Relaxed structures from a DFT study of these cases:
- an O vacancy with 2 N in place of 2 O beside it near the interface of amorphous La2O3 on amorphous SiO2
- an O vacancy near the interface of amorphous La2O3 on amorphous SiO2

They can include metastable forms and reference structures, such as a clean host or a free molecule. Learned potentials proposed many of the starting structures, and made any amorphous part.

A periodic cell (La36N2O121Si35, charge +2), relaxed in r2SCAN:
194
Lattice="11 0 0 0 11 0 0 0 26.0342" pbc="T T T"
La 4.917 10.47 0.005
Si 1.393 3.849 0.083
O 4.577 5.787 0.084
O 5.735 8.116 0.283
O 0.925 8.159 0.323
La 1.339 0.805 0.47
O 7.406 10.842 0.552
O 9.96 0.446 0.829
La 8.713 2.949 0.756
O 2.753 3.29 0.847
La 10.403 6.328 0.813
O 0.121 3.341 0.955
O 3.043 10.387 1.106
La 2.835 7.124 1.385
O 6.069 3.284 1.557
O 8.798 5.007 2.161
O 5.41 10.622 2.444
La 7.258 9.042 2.453
O 0.945 6.128 2.568
La 6.476 5.351 2.738
O 9.557 8.514 2.737
O 8.589 2.042 2.871
O 1.28 0.82 2.956
O 4.132 5.807 2.96
La 10.04 0.027 3.303
La 2.766 3.913 3.275
La 6.343 1.598 3.437
O 2.703 8.342 3.443
La 3.204 10.638 3.443
O 6.439 7.516 4.01
O 3.926 2.172 4.156
La 9.681 3.95 4.16
La 0.227 7.604 4.206
O 7.887 10.357 4.404
O 6.918 4.015 4.523
O 1.031 3.751 4.797
O 10.174 1.716 5.049
La 4.069 7.195 4.971
O 0.272 9.839 5.141
La 1.352 1.583 5.646
O 10.019 5.815 5.635
O 3.612 5 5.657
O 6.211 1.347 5.84
La 7.528 8.519 6.029
O 3.003 10.723 6.147
La 5.353 3.558 6.22
O 1.823 7.439 6.167
La 8.483 1.041 6.415
La 1.423 5.158 6.747
O 5.399 8.181 6.835
La 1.325 9.473 7.095
La 5.047 10.797 7.434
O 1.575 2.795 7.634
O 8.688 3.079 7.634
O 7.406 10.35 7.634
La 8.818 5.619 7.822
O 8.914 7.952 7.846
O 10.616 0.264 7.876
O 6.173 4.983 8.075
O 5.058 2.038 8.306
O 10.918 5.18 8.614
O 2.894 5.424 8.866
La 4.765 6.824 8.92
O 3.478 9.238 8.856
La 10.626 2.631 9.098
La 9.231 9.883 9.208
La 3.193 2.969 9.349
La 7.018 2.994 9.363
O 4.66 9.476 9.724
O 8.847 1.389 10.114
O 8.47 4.658 10.132
La 1.179 5.929 10.475
O 0.162 8.911 10.497
O 2.518 1.114 10.726
O 1.181 3.619 10.663
O 6.128 6.883 10.994
La 2.35 9.788 11.015
O 3.146 7.334 11.198
O 8.207 9.828 11.443
O 4.169 3.829 11.477
O 6.458 2.358 11.679
La 6.147 8.879 11.799
La 8.054 5.415 12.153
La 8.494 1.177 12.308
La 2.058 2.511 12.545
Si 5.343 3.234 12.492
O 10.565 6.276 12.663
La 10.089 8.742 12.688
La 4.127 6.095 12.819
O 0.02 1.381 12.861
O 6.02 4.609 13.056
O 1.859 5.064 13.083
O 1.306 9.347 13.125
O 8.86 3.396 13.226
O 8.007 7.664 13.322
N 4.472 2.343 13.634
N 3.539 10.685 13.601
Si 0.531 5.637 13.817
O 5.563 7.769 13.913
Si 4.668 0.785 14.006
O 9.625 10.632 14.068
Si 2.153 10.04 14.314
Si 10.741 0.762 14.351
O 6.145 0.279 14.524
Si 7.022 7.733 14.62
Si 9.488 3.475 14.708
O 10.756 4.501 14.685
O 0.956 6.813 14.897
O 1.162 0.206 14.978
O 10.054 2.016 15.191
O 3.509 6.291 15.394
O 2.537 8.863 15.38
O 7.307 9.103 15.454
O 7.381 6.508 15.615
O 8.297 4.028 15.687
Si 2.229 7.329 15.747
Si 6.702 10.517 15.901
O 5.643 4.688 16.148
Si 7.235 5.071 16.341
Si 4.235 5.35 16.577
O 7.802 0.408 16.675
O 3.112 4.248 16.944
O 5.405 10.338 16.852
O 2.095 7.269 17.358
O 0.954 2.879 17.738
O 4.499 6.362 17.813
O 7.595 5.147 17.931
Si 8.273 1.15 18.041
O 9.88 1.336 18.105
O 7.543 2.587 18.186
Si 2.371 3.512 18.182
Si 3.363 7.386 18.385
O 3.934 8.877 18.446
Si 5.173 9.889 18.398
O 3.388 2.352 18.652
Si 10.741 2.546 18.766
O 9.742 3.82 18.928
Si 8.121 3.94 18.884
O 6.539 9.178 18.957
O 4.811 0.201 19.268
O 7.853 0.346 19.369
O 1.971 4.543 19.375
Si 3.743 1.278 19.804
O 2.932 6.922 19.845
Si 7.593 9.889 19.98
O 0.363 2.166 20.223
O 9.037 9.187 20.228
O 2.407 0.503 20.283
O 7.581 4.08 20.404
Si 2.529 5.519 20.532
O 4.386 2.123 21.035
Si 1.081 0.991 21.091
O 3.844 4.782 21.105
O 0.354 8.213 21.191
O 0.004 10.803 21.184
Si 10.25 9.389 21.312
O 6.78 10.028 21.367
O 1.501 5.93 21.725
Si 4.385 3.494 21.888
Si 7.435 3.829 21.986
Si 1.352 7.479 22.238
O 2.882 8.08 22.261
O 5.865 3.824 22.411
O 1.621 1.516 22.532
O 8.037 2.393 22.482
O 8.108 5.04 22.808
O 9.553 9.346 22.762
Si 6.322 10.042 22.883
O 3.489 3.296 23.233
O 4.77 9.666 23.167
O 6.434 0.518 23.537
Si 3.88 8.336 23.485
O 0.824 7.748 23.745
Si 2.45 2.134 23.782
O 7.184 8.985 23.753
Si 7.583 1.642 23.856
O 4.91 7.154 23.865
Si 8.766 8.674 23.971
O 9.014 7.1 24.129
Si 8.306 5.641 24.291
O 8.836 0.868 24.56
O 1.352 2.901 24.73
O 3.372 1.262 24.794
O 0.962 10.316 24.759
O 6.981 2.663 24.93
O 3.036 8.636 24.855
Si 1.329 8.795 24.937
O 6.876 5.911 25.057
O 9.226 4.805 25.276
Si 5.548 6.824 25.348
O 9.196 9.317 25.391
La 4.883 3.517 25.667
O 1.444 5.426 25.908
Si 8.849 10.844 25.867

A periodic cell (La36N2O121Si35, charge +3, net moment 1 μB), relaxed in r2SCAN:
194
Lattice="11 0 0 0 11 0 0 0 26.0342" pbc="T T T"
Si 1.462 3.798 0.063
O 4.639 5.832 0.196
O 0.857 8.1 0.329
O 5.739 8.179 0.263
La 1.314 0.759 0.427
O 7.343 10.913 0.548
La 8.646 2.953 0.741
La 10.504 6.106 0.695
O 9.916 0.451 0.84
O 2.775 3.179 0.842
O 0.118 3.466 0.915
O 3.013 10.342 1.105
La 2.833 7.192 1.42
O 6.084 3.333 1.514
O 8.793 5.048 2.117
La 7.073 9.118 2.391
O 5.363 10.671 2.492
O 0.91 6.19 2.584
La 6.438 5.41 2.679
O 1.288 0.914 2.881
O 8.573 2.101 2.875
O 4.086 5.818 2.981
La 10.072 0.194 3.323
La 2.727 3.93 3.264
O 9.289 8.81 3.28
La 6.293 1.704 3.409
O 2.695 8.373 3.465
La 3.143 10.68 3.474
O 6.36 7.566 3.949
O 3.921 2.228 4.174
La 9.658 4.042 4.173
La 0.28 7.674 4.267
O 7.89 10.369 4.399
O 6.875 4.082 4.477
O 1.027 3.807 4.82
La 4.084 7.21 4.989
O 10.178 1.798 5.066
O 0.457 9.976 5.096
O 9.985 5.898 5.617
La 1.368 1.641 5.698
O 3.634 5.031 5.715
O 6.303 1.338 5.77
La 7.587 8.466 6.002
La 5.373 3.586 6.225
O 1.794 7.479 6.159
O 3.076 10.785 6.164
La 8.544 1.093 6.49
La 1.448 5.189 6.786
O 5.455 8.168 6.816
La 1.395 9.547 7.115
La 5.112 10.78 7.425
O 8.702 3.122 7.641
O 7.463 10.325 7.577
O 1.572 2.826 7.663
O 10.667 0.264 7.843
O 8.935 7.953 7.848
La 8.828 5.632 7.873
O 6.206 4.985 8.082
O 5.099 2.042 8.262
O 10.94 5.2 8.639
O 3.511 9.241 8.84
O 2.919 5.429 8.87
La 4.794 6.823 8.94
La 10.638 2.692 9.164
La 9.276 9.872 9.205
La 3.222 2.957 9.359
La 7.026 3.003 9.388
O 4.698 9.477 9.702
O 8.851 1.382 10.082
O 8.524 4.624 10.15
La 1.225 5.948 10.502
O 0.207 8.91 10.478
O 2.546 1.117 10.72
O 1.219 3.628 10.676
O 6.184 6.873 10.976
La 2.392 9.79 11.024
O 3.202 7.328 11.198
O 8.247 9.815 11.422
O 4.196 3.814 11.473
O 6.472 2.33 11.681
La 6.187 8.863 11.801
La 8.087 5.408 12.175
La 8.514 1.16 12.3
Si 5.365 3.217 12.495
La 2.084 2.506 12.562
O 10.589 6.268 12.655
La 10.117 8.735 12.686
O 0.041 1.374 12.846
La 4.155 6.081 12.844
O 6.047 4.594 13.048
O 1.879 5.062 13.087
O 1.332 9.331 13.116
O 8.877 3.376 13.217
O 8.031 7.664 13.316
N 4.49 2.332 13.637
N 3.553 10.677 13.587
Si 0.546 5.63 13.82
O 5.588 7.753 13.904
Si 4.687 0.77 14.002
O 9.643 10.625 14.049
Si 10.761 0.754 14.339
Si 2.173 10.028 14.311
O 6.162 0.256 14.512
Si 7.046 7.719 14.618
Si 9.499 3.458 14.704
O 10.761 4.494 14.676
O 0.962 6.809 14.895
O 1.18 0.197 14.964
O 10.073 2.003 15.181
O 3.515 6.285 15.396
O 2.551 8.854 15.38
O 7.324 9.084 15.457
O 7.406 6.481 15.591
O 8.3 4.001 15.676
Si 2.235 7.322 15.751
Si 6.704 10.494 15.899
O 5.644 4.682 16.133
Si 7.24 5.05 16.328
Si 4.234 5.332 16.577
O 7.792 0.387 16.683
O 5.393 10.307 16.828
O 3.11 4.224 16.926
O 2.092 7.254 17.359
O 0.941 2.862 17.719
O 4.489 6.332 17.825
O 7.595 5.127 17.916
Si 8.263 1.127 18.049
O 9.87 1.316 18.098
O 7.531 2.563 18.188
Si 2.357 3.497 18.163
Si 3.356 7.364 18.39
O 3.927 8.855 18.445
Si 5.164 9.868 18.378
O 3.37 2.342 18.654
Si 10.732 2.527 18.752
O 9.73 3.798 18.931
Si 8.111 3.921 18.874
O 6.533 9.163 18.934
O 4.803 0.188 19.238
O 1.949 4.539 19.344
O 7.853 0.322 19.381
Si 3.731 1.252 19.787
O 2.922 6.906 19.853
Si 7.568 9.864 19.979
O 0.361 2.141 20.205
O 2.399 0.468 20.267
O 9 9.154 20.27
O 7.553 4.07 20.388
Si 2.506 5.495 20.515
O 4.375 2.083 21.032
Si 1.067 0.956 21.063
O 3.807 4.739 21.096
O 0.323 8.185 21.214
O 10.986 10.774 21.171
Si 10.226 9.367 21.332
O 6.717 9.993 21.35
O 1.48 5.897 21.715
Si 4.366 3.459 21.872
Si 7.405 3.841 21.968
Si 1.327 7.437 22.239
O 2.852 8.055 22.28
O 5.837 3.815 22.406
O 1.601 1.477 22.512
O 8.015 2.415 22.49
O 8.051 5.085 22.768
O 9.557 9.342 22.802
Si 6.299 10.002 22.874
O 3.486 3.247 23.234
O 4.749 9.633 23.216
O 6.433 0.48 23.524
Si 3.842 8.304 23.507
O 7.166 8.93 23.723
Si 7.548 1.639 23.841
Si 2.441 2.08 23.751
O 0.801 7.669 23.759
O 4.861 7.116 23.904
Si 8.748 8.663 23.992
O 9.022 7.09 24.18
Si 8.277 5.641 24.261
O 8.811 0.897 24.57
O 1.358 2.846 24.726
O 3.34 1.175 24.755
O 0.896 10.25 24.762
O 6.908 2.636 24.92
O 2.989 8.607 24.876
Si 1.279 8.732 24.941
O 6.865 5.923 25.059
O 9.18 4.726 25.193
Si 5.553 6.853 25.372
O 9.109 9.331 25.426
La 4.873 3.586 25.627
O 1.616 5.372 25.883
Si 8.793 10.872 25.871
La 4.836 10.523 25.963

A periodic cell (La36N2O121Si35, charge +1, net moment 1 μB), relaxed in r2SCAN:
194
Lattice="11 0 0 0 11 0 0 0 26.0342" pbc="T T T"
O 4.555 5.782 0.048
La 4.857 10.462 0.038
Si 1.344 3.857 0.092
O 5.716 8.112 0.269
O 0.941 8.159 0.306
La 1.274 0.819 0.485
O 7.36 10.823 0.556
La 8.664 2.963 0.744
La 10.32 6.41 0.844
O 9.923 0.401 0.851
O 0.085 3.271 0.931
O 2.708 3.323 0.865
O 2.985 10.447 1.13
La 2.782 7.025 1.416
O 6.076 3.261 1.553
O 8.736 5.015 2.152
La 7.184 8.977 2.429
O 5.36 10.549 2.436
O 0.842 6.117 2.587
O 9.501 8.453 2.691
O 8.58 2.039 2.824
La 6.44 5.28 2.809
O 1.198 0.821 2.992
O 4.075 5.721 2.964
La 9.949 0.024 3.333
La 2.734 3.769 3.341
O 2.689 8.297 3.449
La 6.329 1.502 3.47
La 3.133 10.654 3.484
O 3.988 2.036 3.963
O 6.386 7.465 4.024
La 9.657 3.912 4.129
La 0.163 7.592 4.225
O 7.785 10.347 4.343
O 6.962 3.962 4.591
O 0.972 3.61 4.839
La 4.014 7.126 4.973
O 9.953 1.699 5.11
O 0.198 9.833 5.167
O 3.587 4.868 5.643
O 10.012 5.761 5.631
La 1.088 1.453 5.826
O 6.085 1.314 5.865
La 7.446 8.583 6.02
O 1.782 7.364 6.117
O 2.873 10.765 6.245
La 5.397 3.549 6.314
La 8.31 1.131 6.575
La 1.362 5.086 6.731
O 5.315 8.25 6.808
La 1.288 9.33 7.159
La 4.923 10.694 7.603
O 1.36 2.784 7.7
O 7.319 10.319 7.67
O 8.437 3.136 7.793
La 8.769 5.652 7.805
O 8.915 7.987 7.787
O 10.414 0.377 7.941
O 6.168 5.054 8.139
O 5.082 2.096 8.388
O 10.865 5.203 8.591
O 3.118 9.088 8.654
O 2.863 5.418 8.835
La 4.676 6.961 9.001
La 9.188 9.849 9.214
La 10.442 2.741 9.263
La 3.065 2.931 9.288
La 6.843 3.22 9.581
O 4.942 9.461 9.922
O 8.548 4.766 10.18
O 8.584 1.631 10.337
La 1.186 5.99 10.427
O 0.177 8.842 10.399
O 2.453 1.124 10.665
O 1.13 3.665 10.68
La 2.52 9.812 10.868
O 6.108 6.833 11.112
O 3.238 7.195 11.155
O 4.195 3.576 11.375
O 8.319 9.869 11.497
La 6.175 8.952 11.867
O 5.875 1.404 12.197
La 8.196 5.472 12.21
La 8.447 1.109 12.481
La 2.004 2.511 12.545
Si 5.181 2.945 12.527
O 6.301 4.107 12.597
O 10.681 6.288 12.63
La 10.256 8.773 12.643
O 10.988 1.274 12.72
La 4.319 5.979 12.683
O 1.983 5.07 13.037
O 1.503 9.346 12.984
O 9.009 3.394 13.218
N 3.867 10.564 13.279
O 8.177 7.713 13.354
Si 4.911 0.834 13.609
N 4.254 2.381 13.818
Si 0.674 5.669 13.773
O 5.717 7.566 13.92
Si 2.456 10.062 14.082
O 9.834 10.551 14.184
Si 10.926 0.723 14.263
O 6.27 0.33 14.487
Si 7.165 7.715 14.627
O 1.478 0.305 14.694
Si 9.661 3.476 14.686
O 10.895 4.545 14.664
O 1.1 6.88 14.808
O 10.3 2.022 15.109
O 2.768 8.903 15.213
O 3.628 6.278 15.31
O 7.301 9.106 15.457
O 7.612 6.493 15.604
Si 2.403 7.389 15.623
O 8.458 3.997 15.691
Si 6.733 10.558 15.863
O 5.785 4.735 16.066
Si 7.389 5.064 16.321
Si 4.356 5.369 16.508
O 7.87 0.413 16.646
O 5.457 10.399 16.844
O 3.248 4.269 16.931
O 2.231 7.354 17.235
O 1.034 2.905 17.684
O 4.607 6.402 17.736
O 7.686 5.143 17.921
Si 8.35 1.157 18
O 9.959 1.357 18.044
Si 2.457 3.528 18.133
O 7.619 2.593 18.162
Si 3.458 7.414 18.308
O 4.016 8.903 18.439
Si 5.24 9.931 18.378
O 3.437 2.35 18.634
Si 10.825 2.558 18.715
O 9.822 3.825 18.908
Si 8.202 3.934 18.875
O 6.605 9.217 18.938
O 4.875 0.225 19.276
O 7.949 0.371 19.346
O 2.03 4.552 19.325
Si 3.789 1.289 19.796
O 2.985 6.926 19.753
Si 7.647 9.928 19.967
O 0.439 2.168 20.172
O 9.076 9.204 20.234
O 2.462 0.5 20.282
O 7.658 4.067 20.393
Si 2.573 5.545 20.473
O 4.407 2.148 21.029
Si 1.132 1.005 21.074
O 3.871 4.809 21.088
O 0.379 8.239 21.179
O 0.042 10.829 21.18
Si 10.283 9.418 21.317
O 6.825 10.096 21.345
O 1.529 5.958 21.653
Si 4.407 3.521 21.877
Si 7.47 3.829 21.975
Si 1.378 7.49 22.211
O 2.906 8.088 22.223
O 5.896 3.849 22.368
O 1.65 1.548 22.516
O 8.05 2.389 22.484
O 8.141 5.036 22.8
O 9.587 9.377 22.767
Si 6.332 10.066 22.853
O 4.78 9.678 23.1
O 3.514 3.321 23.224
O 6.424 0.53 23.53
Si 3.893 8.36 23.454
O 0.861 7.749 23.723
O 7.192 8.992 23.701
Si 2.459 2.169 23.78
O 4.905 7.171 23.845
Si 7.568 1.652 23.859
Si 8.769 8.687 23.948
O 9.023 7.113 24.086
Si 8.31 5.658 24.279
O 8.806 0.874 24.589
O 1.356 2.944 24.711
O 3.366 1.296 24.801
O 3.051 8.687 24.821
O 0.946 10.321 24.751
O 6.953 2.688 24.907
Si 1.342 8.805 24.926
O 6.874 5.94 25.025
O 9.219 4.841 25.287
Si 5.532 6.825 25.329
O 9.161 9.309 25.387
La 4.849 3.495 25.713
O 1.357 5.437 25.942
Si 8.807 10.83 25.884

A periodic cell (La36N2O121Si35), relaxed in r2SCAN:
194
Lattice="11 0 0 0 11 0 0 0 26.0342" pbc="T T T"
Si 1.381 3.895 0.042
La 4.951 10.418 0.124
O 5.749 8.063 0.295
La 1.37 0.87 0.447
O 1.01 8.205 0.357
O 7.44 10.806 0.625
O 10.006 0.423 0.8
La 8.764 2.987 0.772
O 2.752 3.344 0.793
O 0.148 3.302 0.91
La 10.362 6.438 0.876
O 3.055 10.481 1.124
La 2.858 7.011 1.385
O 6.088 3.25 1.51
O 8.825 4.968 2.174
O 9.546 8.298 2.542
La 7.284 8.977 2.529
O 5.404 10.545 2.482
O 0.96 6.098 2.557
La 6.472 5.336 2.701
O 8.622 2.026 2.842
O 1.322 0.937 2.883
O 4.121 5.696 2.924
La 10.111 0.026 3.267
La 2.694 3.783 3.303
La 6.362 1.571 3.401
O 2.818 8.3 3.376
La 3.117 10.634 3.51
O 4.024 2.126 4.088
O 6.412 7.48 4.07
La 0.213 7.557 4.171
La 9.601 3.866 4.253
O 6.92 4.045 4.431
O 7.976 10.239 4.427
O 0.468 9.84 4.848
O 0.98 3.626 4.858
O 10.148 1.582 5.01
La 4.044 7.124 4.951
O 3.548 4.905 5.558
O 10.063 5.812 5.571
O 6.431 1.512 5.745
La 1.25 1.487 5.874
O 1.825 7.323 6.002
La 5.32 3.509 6.127
La 7.371 8.567 6.139
O 2.957 10.757 6.27
La 8.516 0.949 6.442
La 1.434 5.112 6.714
O 5.236 8.265 6.941
La 1.251 9.312 7.075
O 8.985 3.118 7.408
La 8.857 5.666 7.7
O 8.982 8.045 7.737
O 7.263 10.35 7.72
O 10.661 0.182 7.76
O 1.566 2.829 7.757
O 6.453 4.87 7.801
La 4.815 10.598 7.855
O 4.978 2.045 8.278
O 10.987 5.332 8.556
O 2.843 8.98 8.675
O 2.93 5.459 8.907
La 7.107 2.973 8.998
La 4.492 7.156 9.1
La 10.604 2.812 9.186
La 9.243 9.902 9.228
La 3.225 3.073 9.413
O 8.717 4.599 9.934
O 8.813 1.383 10.013
O 4.946 9.643 10.192
La 1.08 6.096 10.44
O 0.062 8.775 10.518
O 2.445 1.184 10.675
O 1.164 3.747 10.728
La 2.443 9.794 10.817
O 6.053 6.809 11.029
O 6.683 3.176 11.245
O 3.096 7.327 11.234
O 8.304 9.866 11.458
O 4.063 3.67 11.808
La 7.956 5.348 11.904
La 6.229 8.901 11.863
La 8.3 1.281 12.216
Si 5.548 3.301 12.41
La 1.936 2.497 12.525
O 10.645 6.306 12.606
La 10.117 8.789 12.696
O 10.865 1.458 12.818
La 4.113 6.08 12.876
O 1.367 9.578 13.011
N 5.718 1.839 13.209
O 8.799 3.468 13.196
O 5.967 4.656 13.215
O 1.835 4.981 13.322
O 8.09 7.534 13.339
N 3.321 0.282 13.795
Si 4.88 0.682 13.946
Si 0.48 5.681 13.858
O 5.618 7.692 13.999
O 9.416 10.751 14.006
Si 10.557 0.842 14.305
Si 2.063 10.265 14.291
Si 7.105 7.596 14.631
O 5.948 10.692 14.645
Si 9.367 3.552 14.696
O 10.536 4.695 14.763
O 0.91 6.953 14.863
O 0.916 0.226 15.001
O 9.998 2.123 15.178
O 2.548 9.011 15.255
O 3.441 6.402 15.427
O 7.399 6.377 15.649
O 7.49 8.888 15.572
O 8.122 3.88 15.711
Si 2.189 7.498 15.69
Si 6.734 10.23 15.994
O 5.498 4.715 16.206
Si 7.125 4.975 16.359
O 7.748 0.357 16.57
Si 4.127 5.455 16.616
O 2.987 4.373 17.014
O 5.572 9.99 17.089
O 2.031 7.506 17.306
O 0.93 2.852 17.738
O 4.388 6.474 17.849
Si 8.251 1.047 17.944
O 9.853 1.282 18.01
O 7.473 5.018 17.958
O 7.488 2.448 18.226
Si 2.336 3.49 18.202
Si 3.222 7.467 18.417
O 3.408 2.325 18.543
Si 5.178 9.784 18.633
Si 10.69 2.481 18.717
O 3.832 8.915 18.711
O 9.678 3.744 18.887
Si 8.053 3.824 18.887
O 7.885 0.119 19.192
O 4.859 0.224 19.307
O 6.414 9.021 19.388
O 1.948 4.374 19.514
Si 3.769 1.317 19.76
O 2.656 6.869 19.778
Si 7.62 9.846 20.105
O 0.272 2.077 20.182
O 2.429 0.559 20.25
O 9.04 9.102 20.343
O 7.557 3.977 20.419
Si 2.481 5.479 20.565
O 4.389 2.233 20.947
Si 1.081 0.974 21.062
O 3.905 4.901 21.076
O 0.087 10.716 21.156
O 0.337 8.123 21.265
Si 10.286 9.342 21.38
O 6.989 10.355 21.5
Si 4.386 3.572 21.849
O 1.503 5.856 21.811
Si 7.428 3.761 22.01
O 2.894 8.016 22.248
Si 1.365 7.416 22.303
O 5.857 3.834 22.435
O 1.591 1.544 22.492
O 7.974 2.297 22.485
O 8.16 4.947 22.811
O 9.616 9.408 22.836
Si 6.335 10.118 22.928
O 4.792 9.649 22.984
O 3.432 3.364 23.14
Si 3.916 8.352 23.439
O 6.335 0.536 23.719
Si 2.426 2.193 23.732
O 4.955 7.187 23.837
O 0.875 7.733 23.806
O 7.193 9.023 23.751
Si 7.565 1.618 23.913
O 9.002 7.103 23.988
Si 8.772 8.683 23.976
Si 8.342 5.638 24.265
O 8.804 0.788 24.563
O 3.365 1.34 24.733
O 1.334 2.973 24.666
O 0.989 10.329 24.739
O 3.1 8.7 24.814
O 7.059 2.722 24.939
O 6.909 5.923 25.01
Si 1.389 8.824 24.963
O 9.274 4.876 25.288
Si 5.568 6.805 25.317
O 9.185 9.258 25.428
La 4.888 3.464 25.659
O 1.4 5.47 25.89
Si 8.862 10.802 25.901
O 4.586 5.744 26.03

A periodic cell (La36N2O121Si35, charge -1, net moment 1 μB), relaxed in r2SCAN:
194
Lattice="11 0 0 0 11 0 0 0 26.0342" pbc="T T T"
Si 1.355 3.932 0.041
O 4.587 5.74 0.06
La 4.895 10.525 0.123
O 0.947 8.219 0.328
O 5.745 8.06 0.38
La 1.379 0.892 0.503
O 7.454 10.805 0.629
O 10.007 0.45 0.821
La 8.722 3.043 0.787
O 2.702 3.376 0.816
O 0.113 3.339 0.895
La 10.351 6.47 0.891
O 2.988 10.361 1.158
La 2.853 7.122 1.381
O 6.251 3.459 1.53
O 8.839 5.016 2.215
O 9.524 8.317 2.546
La 7.236 9.035 2.536
O 0.969 6.163 2.565
O 5.385 10.536 2.558
La 6.473 5.471 2.71
O 1.281 0.938 2.943
O 8.559 2.039 2.869
O 4.106 5.784 2.958
La 10.044 0.064 3.291
La 6.228 1.689 3.258
La 2.661 3.921 3.285
O 2.744 8.324 3.431
La 3.142 10.618 3.498
O 3.911 2.225 4.132
O 6.36 7.553 4.107
La 0.175 7.598 4.185
La 9.521 3.92 4.259
O 6.903 4.201 4.503
O 8.023 10.177 4.505
O 0.921 3.734 4.803
O 0.389 9.866 4.892
La 3.995 7.15 4.999
O 10.124 1.648 5.066
O 6.373 1.553 5.58
O 3.506 4.951 5.62
La 1.313 1.545 5.655
O 9.946 5.821 5.663
O 1.735 7.36 6.047
La 7.396 8.499 6.139
La 5.325 3.533 6.152
O 2.954 10.748 6.233
La 8.379 0.968 6.396
La 1.335 5.144 6.716
O 5.247 8.193 6.977
La 1.232 9.404 7.088
O 1.545 2.783 7.626
O 8.711 3.045 7.619
O 7.259 10.327 7.674
La 8.721 5.579 7.825
La 4.797 10.522 7.848
O 10.577 0.204 7.878
O 8.847 7.933 7.895
O 6.236 4.85 8.032
O 5.04 1.972 8.253
O 10.85 5.144 8.606
O 2.868 9.018 8.642
O 2.834 5.446 8.851
La 10.608 2.605 9.059
La 4.553 7.046 9.086
La 9.179 9.864 9.237
La 6.976 2.941 9.31
La 3.212 3.028 9.264
O 8.848 1.364 10.105
O 8.43 4.625 10.141
O 5.016 9.539 10.124
La 1.106 5.938 10.424
O 0.068 8.8 10.499
O 2.602 1.121 10.636
O 1.199 3.609 10.627
La 2.481 9.713 10.8
O 3.099 7.269 11.145
O 6.027 6.84 11.157
O 4.214 3.8 11.467
O 8.322 9.859 11.526
O 6.489 2.335 11.692
La 6.184 8.98 11.9
La 8.017 5.424 12.127
La 8.54 1.182 12.29
La 2.111 2.479 12.441
Si 5.37 3.205 12.496
O 10.614 6.235 12.634
La 10.176 8.73 12.668
O 0.026 1.439 12.813
La 4.206 6.096 12.768
O 1.413 9.382 13.021
O 6.037 4.564 13.104
O 1.904 5.011 13.114
O 8.87 3.419 13.26
O 8.115 7.611 13.391
N 4.498 2.315 13.644
N 3.725 10.578 13.594
Si 0.572 5.616 13.797
Si 4.756 0.762 13.987
O 5.631 7.675 14.036
O 9.735 10.642 14.096
Si 2.253 10.051 14.213
Si 10.826 0.799 14.304
O 6.254 0.298 14.515
Si 9.529 3.488 14.719
O 10.765 4.548 14.726
Si 7.112 7.697 14.66
O 1.306 0.284 14.848
O 0.989 6.828 14.858
O 10.151 2.041 15.185
O 2.535 8.894 15.348
O 3.534 6.314 15.378
O 7.385 9.098 15.472
O 8.344 3.997 15.748
O 7.503 6.519 15.71
Si 2.256 7.356 15.703
Si 6.783 10.517 15.883
O 5.691 4.724 16.149
Si 7.292 5.069 16.368
Si 4.282 5.398 16.55
O 7.875 0.414 16.668
O 5.485 10.359 16.846
O 3.169 4.294 16.95
O 2.126 7.306 17.325
O 0.989 2.944 17.71
O 4.54 6.416 17.788
Si 8.332 1.153 18.029
O 7.601 5.136 17.972
O 9.936 1.362 18.082
O 7.583 2.576 18.205
Si 2.412 3.554 18.168
Si 3.39 7.426 18.35
O 3.959 8.92 18.42
Si 5.213 9.917 18.384
O 3.401 2.361 18.616
Si 10.783 2.582 18.734
O 9.774 3.843 18.915
Si 8.15 3.933 18.904
O 6.555 9.198 18.987
O 4.842 0.235 19.244
O 7.928 0.339 19.353
O 2.022 4.567 19.379
Si 3.768 1.306 19.782
O 2.962 6.958 19.812
Si 7.622 9.908 19.999
O 0.409 2.197 20.183
O 9.053 9.176 20.24
O 2.439 0.524 20.268
O 7.634 4.06 20.424
Si 2.575 5.563 20.528
O 4.409 2.173 20.99
Si 1.103 1.017 21.064
O 3.898 4.835 21.096
O 0.023 10.828 21.114
O 0.381 8.245 21.2
Si 10.273 9.417 21.316
O 6.821 10.111 21.378
O 1.532 5.97 21.708
Si 4.411 3.526 21.879
Si 7.476 3.812 22.012
Si 1.381 7.514 22.257
O 2.917 8.089 22.264
O 5.898 3.818 22.389
O 1.601 1.563 22.496
O 8.078 2.37 22.48
O 8.149 5.021 22.819
O 9.575 9.436 22.758
Si 6.325 10.108 22.893
O 4.777 9.702 23.099
O 3.487 3.319 23.186
O 6.408 0.585 23.541
Si 3.903 8.386 23.5
O 0.842 7.807 23.746
Si 2.422 2.189 23.76
O 7.203 9.062 23.751
Si 7.608 1.655 23.88
O 4.93 7.218 23.905
O 9.019 7.147 23.978
Si 8.783 8.724 23.952
Si 8.335 5.697 24.28
O 8.819 0.819 24.567
O 1.336 3.007 24.662
O 0.956 10.378 24.75
O 3.307 1.288 24.753
O 3.041 8.71 24.841
O 7.061 2.734 24.909
O 6.919 5.995 25.03
Si 1.34 8.866 24.952
O 9.264 4.917 25.294
Si 5.553 6.813 25.387
O 9.222 9.308 25.388
La 4.88 3.371 25.752
O 1.38 5.508 25.89
Si 8.873 10.831 25.906
